* cubic AlFeNiTi in F-43m: mBEEF volume 12 Å³/atom